[PBE] TaNb3S8 [P2/m]: average DOS within approximately ±0.4 eV of the Fermi level = 0.568 states/eV per atom
[PBEsol] monoclinic CN2Nb2Ta [C2/m], at 8 GPa: average DOS within approximately ±0.4 eV of the Fermi level = 0.403 states/eV per atom